DFT results

monoclinic Y<sub>2</sub>In<sub>2</sub>Se<sub>5</sub>S [Cm] / r2SCAN+D3(BJ) / average nearest-neighbor distance for selenium atoms 2.647 Å / average nearest-neighbor distance for sulfur atoms 2.532 Å
BaSrCa3O5 [Cm] / DFT-PBEsol / average volume per atom 15.6 Å³/atom
orthorhombic Ag<sub>5</sub>Zn [Pmmm] / AM05 (remark: doubtful: it includes the strain energy of another functional's geometry) / formation energy per atom -0.02 eV atom⁻¹
monoclinic Hg<sub>2</sub>Zn<sub>2</sub>Se<sub>3</sub>Te [C2] / DFT-PBEsol / K<sub>0</sub> 54 GPa
orthorhombic Ti<sub>2</sub>HfSn [Cmcm] / PET-OMat-S (machine-learned potential) / softest optical mode frequency at q = 0 (negative if unstable) 82.69 1/cm
orthorhombic LuScTe<sub>2</sub>BrCl [Pmm2], biaxially strained by +3% in the (001) plane, cell otherwise fixed / rVV10 / calculated VBM–CBM gap 0.69 eV
tetragonal CdSm<sub>2</sub>Y [P4mm] / DFT-PBEsol / density 6.918 g cm⁻³ / nearest-neighbor distance averaged over all atoms 3.298 Å / lattice constant a 3.702 Å / cell length c 8.795 Å / mean bond length between the Cd site and its 12 nearest neighbours 3.379 Å
tetragonal Ni<sub>2</sub>CuIn [P4/mmm] / vdW-DF3-opt2 / K<sub>0</sub> 156 GPa
SrTiF5 [C2/c], at 6 GPa / r2SCANh / calculated VBM–CBM gap 2.48 eV
orthorhombic Rb<sub>4</sub>AuBr<sub>3</sub> [Cmmm] / WC (remark: doubtful) / m<sub>e</sub>* 0.88 m0
rhombohedral Pt<sub>3</sub>Te<sub>5</sub>Se [R3] / HSE06+D3(BJ) / formation energy per atom -0.49 eV atom⁻¹
BaSr2Cd2O5 [C2/m] / DFT-HSE06 (remark: without LO-TO splitting) / maximum zone-center phonon frequency (no LO-TO splitting) 436 1/cm
cubic CaF<sub>2</sub> [Fm-3m], uniaxial strain ε = +1.5% along [110] / HSE06+BSE / E<sub>B</sub> of the lowest-lying direct exciton 1.316 eV / lowest dipole-allowed exciton energy 8.310 eV / refractive index at 589 nm including excitonic effects 1.572; vs measured: unstrained CaF2 (Fm-3m): exciton binding energy = 1 eV (single crystal, from exciton peak to conduction band bottom, spectra accuracy about 0.6 eV, X-ray emission/quantum yield spectra); unstrained CaF2 (fluorspar, Fm-3m): refractive index = 1.434 (at 589 nm)
tetragonal Pd<sub>3</sub>PtGeSi<sub>3</sub> [P4mm] / DFT-PBEsol / DOS within ~0.2 eV of E<sub>F</sub> 0.352 states/eV per atom
trigonal ZrSn<sub>2</sub>O<sub>6</sub> [P-31m] / DFT-HSE06 / calculated minimum direct band gap 4.968 eV
monoclinic Ta<sub>6</sub>Zn<sub>2</sub>GaAl<sub>3</sub> [C2] / DFT-r2SCAN / DOS within ~0.4 eV of E<sub>F</sub> 0.372 states/eV per atom / largest normal-mode wavenumber at the simulation cell's Brillouin-zone center 382.6 1/cm / energy relative to the composition-weighted average of Ta<sub>2</sub>ZnAl and Ta<sub>2</sub>GaAl in their Amm2 forms -12.19 meV/atom
rhombohedral Y<sub>2</sub>Ga<sub>2</sub>AlAs<sub>5</sub> [R3m] / PET-MAD-S 1.6 (machine-learned potential) / average volume per atom 27.1 Å³/atom
1T-VTe<sub>2</sub>, under biaxial strain of -3% in the (0001) plane / r2SCAN+D3(BJ) / lattice constant a 3.587 Å / cell length c 6.869 Å / density 6.643 g cm⁻³ / nearest-neighbor distance averaged over all atoms 2.699 Å / shortest Te–neighbor distance in the first coordination shell 2.699 Å / longest Te–X distance (X = first-shell neighbor) 2.699 Å; vs measured: unstrained VTe2 (CdI2 type, P-3m1): a = 3.689, c = 6.405 Å
rhombohedral Sr<sub>2</sub>AgO<sub>2</sub>Br [R-3m] / GW (G0W0@r2SCAN) / calculated minimum direct band gap 4.529 eV
monoclinic Sr<sub>2</sub>ZrTiO<sub>6</sub> [C2/m] / r2SCAN+D3(BJ)-ATM / softest optical mode frequency at q = 0 (negative if unstable) 60.04 1/cm / mean electronic dielectric constant ε<sub>∞</sub> 4.835 / static refractive index n(0) averaged over directions 2.199
LaNi2Ga [R-3m], on the lattice of LaNi2Si / DFT-r2SCAN / (ρλ)_c 15.22 10⁻¹⁶ Ω m²
rhombohedral LiLuC<sub>2</sub>O<sub>6</sub> [R-3], uniaxial strain ε = +0.8% along [0001] / DFT-r2SCAN / low-frequency dielectric constant 10.9
trigonal TlCdInBr<sub>6</sub> [P312] / DFT-r2SCAN / directionally averaged hole effective mass (harmonic mean) 0.760 m0
HfZrSe2Te2 [Cm], -1.5% biaxial strain in the (100) plane / r2SCAN+D3(BJ) / DOS within ~0.2 eV of E<sub>F</sub> 0.157 states/eV per atom / total energy per atom referenced to zero strain 4.283 meV/atom / mean in-plane stress σ<sub>∥</sub> (positive = tensile) -1.594 GPa
rhombohedral Ga<sub>5</sub>P<sub>2</sub>As<sub>2</sub>Sb [R3m] / DFT-PBEsol (remark: without LO-TO splitting) / maximum zone-center phonon frequency (no LO-TO splitting) 358 1/cm
rhombohedral ordered Sn<sub>0.3</sub>Ge<sub>0.6</sub>Si<sub>0.1</sub> [R3m] / PET-OMat-S (machine-learned potential) / formation energy per atom 0.07 eV atom⁻¹
trigonal SrAg<sub>2</sub>Te<sub>2</sub> [P-3m1] / MACE-MPA-0 (machine-learned potential) (remark: without LO-TO splitting) / maximum zone-center phonon frequency (no LO-TO splitting) 116 1/cm
monoclinic Cs<sub>2</sub>HOCl [P2<sub>1</sub>/m] / r2SCAN+D3(BJ)-ATM / formation energy per atom -1.78 eV atom⁻¹
CuIn [C2/m] / DFT-PBEsol / DOS within ~0.2 eV of E<sub>F</sub> 0.249 states/eV per atom / average Fermi velocity 11.13 10⁵ m/s / direction-averaged Drude plasma frequency 7.544 eV / ⟨ρλ⟩ (orientational average) 10.83 10⁻¹⁶ Ω m²
tetragonal ordered Sn<sub>0.5</sub>Ge<sub>0.4</sub>Si<sub>0.1</sub> [I-4] / DFT-r2SCAN / average volume per atom 28.5 Å³/atom
orthorhombic MgZn<sub>3</sub>S<sub>3</sub>Se [Amm2], biaxially strained by -3% in the (001) plane, cell otherwise fixed / DFT-r2SCAN / total energy per atom referenced to zero strain 19.12 meV/atom / mean in-plane stress σ<sub>∥</sub> (positive = tensile) -5.154 GPa
tetragonal CaZrSb [P4/nmm] / DFT-r2SCAN / density 5.233 g cm⁻³ / nearest-neighbor distance averaged over all atoms 3.109 Å / lattice constant a 4.394 Å / cell length c 8.319 Å / mean bond length between the Zr site and its 8 nearest neighbours 3.088 Å